Calculated properties

EuCOB (Cm, #8) / DFT-r2SCAN / magnetic moment 0.33 Bohr magnetons per atom